Calculated properties

r2SCAN+U predicts that orthorhombic La3VO6 (Cmc21) has a bulk modulus of 120 GPa. r2SCAN+rVV10 predicts that monoclinic CsAgRuCl6 (C2) has an electron density of states mass of 11 m_e, an effective density of conduction states at 300 K of 9.3e+20 per cm³, a distance to the next conduction band of its spin of 0.00 eV, a hole mass of 5.1 m_e, a hole density of states mass of 6.3 m_e and an effective density of valence states at 300 K of 3.9e+20 per cm³. r²SCAN gives orthorhombic Ca3Zn2Si3 (Cmcm) a field gradient Vzz (Zn) of 8.15 ×10²¹ V/m², a field gradient's asymmetry (Zn) of 0.07, a quadrupole coupling size (Zn) of 24.0 MHz and a highest NQR line (Zn) of 7.20 MHz. r2SCAN+rVV10 predicts that C4H12N2O8SeU (C2/m) has an energy above hull of 354 meV/atom, a cohesive energy of 4.33 eV/atom, a density of 2.99 g/cm³ and a formation energy with spin-orbit coupling of -0.766 eV/atom.